First-principles data

Y10Pt5Sn (P4/nbm) | r2SCAN | bulk modulus B 74 GPa
iron diboride (FeB₂) (P6₃/mmc) | r2SCAN | crystallographic density Dx 5.65 g cm⁻³ | decomposition energy (negative if stable) 68 meV per atom | cohesive energy per atom 5.79 eV atom⁻¹ | DOS at the Fermi level 0.28 per eV per atom
(110) Ba1 Ga1 O6 Ra1 Ta1 surface (F4̄3m) | r2SCAN | surface energy γ 1.1 J/m^2
Ba1 Si1 Zn1 (P6₃/mmc) | r2SCAN | enthalpy of formation -0.5 eV atom⁻¹
Cu5 Sb4 Te5 (R3m) | r2SCAN | magnetization M 0.0 μ_B/atom
Pd3 S1 (Cmcm) | r2SCAN-L | enthalpy of formation -0.2 eV atom⁻¹
(111) La7 Nb1 surface (Fm3̄m) | LDA | surface energy γ 0.7 J/m^2
Ba2 Bi2 O5 (P3̄) | r2SCAN+rVV10 | volume 27 Å3/atom
Ag2 Bi2 Ca2 Ge2 H2 O2 S7 (P2₁/m) | r2SCAN+rVV10 | enthalpy of formation -0.9 eV atom⁻¹
Co4Ir5 (Immm) | r2SCAN | bulk modulus B 282 GPa
Cu4 Ge2 Pd1 Rh4 Zn7 (P4/mmm) | r2SCAN | volume 13 Å3/atom
1T-TiSeS (P3m1), (0001) surface | r2SCAN+rVV10 | surface energy γ 0.2 J/m^2
(031) Re5 Sc3 W1 surface (Imma) | r2SCAN | surface energy γ 2.8 J/m^2
HfPt5Zn2 (I4/mmm) | r2SCAN | magnetization M 0.0 μ_B/atom
Be4 Cd1 Te5 (I4̄) | r2SCAN | crystallographic density Dx 5.27 g cm⁻³ | decomposition energy (negative if stable) 26 meV per atom | cohesive energy per atom 3.22 eV atom⁻¹
PtSi2 (Fm-3m) | PBEsol | bulk modulus B 167 GPa
As1 In8 P7 (F4̄3m), point defect Hᵢ | the study of a defect (r2SCAN+rVV10, against HSE06's band edges) | ΔEf of the defect at midgap under optimal growth conditions for its formation 1.52 eV
bismuth pentafluoride (BiF₅) (I4/m) | HSE06 | calculated lowest direct bandgap 4.40 eV | calculated Eg^SOC 4.12 eV
La2 Pt1 (Pnnm) | r2SCAN | volume 34 Å3/atom
Ga2 Mg1 Ru1 (P2₁/c) | r2SCAN | magnetization M 0.0 μ_B/atom
Ag1 Ba1 Li1 Te2 (I4̄m2) | r2SCANh | calculated bandgap 1.7 eV
(210) Ga1 Ni1 Sb1 surface (F4̄3m), non-spin-polarized | r2SCAN | work function 4.5 eV
Ba1 Cu1 P1 Te1 Zn1 (Pnma) | HSE06+D3 | calculated lowest direct bandgap 0.96 eV | calculated Eg^SOC 0.81 eV | crystallographic density Dx 6.33 g cm⁻³ | decomposition energy (negative if stable) 33 meV per atom
(210) Ca1 Ge2 Th2 surface (P4/mbm) | r2SCAN | work function 2.8 eV
Al1 C8 Ta7 (Fm3̄m) | r2SCAN | enthalpy of formation -0.6 eV atom⁻¹
P1 Te2 Zr2 (R3̄m) | r2SCAN+rVV10 | magnetization M 0.0 μ_B/atom
Be3ZnGa4As4Te4 (P2221), (110) surface | r2SCAN+rVV10 | surface energy γ 0.6 J/m^2
Ca3N2 (Ia-3) | HSE06 | calculated bandgap 2.0 eV; vs observed: band gap = 1.55 eV (α, anti-bixbyite)
copper(III) oxide (Cu₂O₃) (Fdd2) | r2SCAN | crystallographic density Dx 5.93 g cm⁻³ | decomposition energy (negative if stable) 73 meV per atom | cohesive energy per atom 3.81 eV atom⁻¹
CsAg2PaTe2S2 (C2/m) | HSE06 | calculated lowest direct bandgap 1.20 eV | calculated Eg^SOC 0.74 eV
(001) As2 Mo1 Nb1 S4 surface (P2₁/c) | r2SCAN | surface energy γ 0.0 J/m^2
Cd1 K1 Mg1 S2 Se2 Y1 (R3m), point defect P(S) | r2SCAN, against HSE06's band edges | energy of the defect's acceptor level (E_VBM = 0) 0.95 eV | deepest defect level measured from the nearest band edge 0.95 eV